Pt₃Cd₃Al₂ (Pmm2) by DFT-PBE => density of states within about 0.2 eV of the Fermi level 0.315 states/eV per atom
InBNP (P3m1) by DFT (LDA) (remark: doubtful: it includes the strain energy of another functional's geometry) => formation energy 0.11 eV per atom
GeZrCSn (P3m1) by DFT-PBE (remark: doubtful: it includes the strain energy of another functional's geometry) => formation energy 0.45 eV per atom
w-BN (P63mc) by revPBE => hole mass (harmonic mean over directions) 0.696 m_e
ZrSnSe₄, sheet, -1% biaxial strain in its plane by RPBE => density of states within about 0.2 eV of the Fermi level 0.187 states/eV per atom
HfTa4C2N3 (R3m), at 8 GPa by SCAN => density of states within about 0.2 eV of the Fermi level 0.271 states/eV per atom
ordered Sn₀.₅Ge₀.₅Si₂N₄ (Pm), -3% biaxial strain in the (001) plane, other dimensions held by DFT-PBEsol => mean electron effective mass 0.51 electron masses
ordered CuIn₀.₇₅Al₀.₂₅O₂ (P2/m) by DFT-PBEsol => formation energy -1.38 eV per atom